Calculated properties

Calculations on NaCaP (space group P4/nmm) with PET-OMAD-S (machine-learned potential) yield a cell volume per atom of 28 A^3/atom.
With TM, we obtain for W3Ta2Nb (space group Amm2) (remark: doubtful: it includes the strain energy of another functional's geometry) a heat of formation of -0.1 eV atom⁻¹.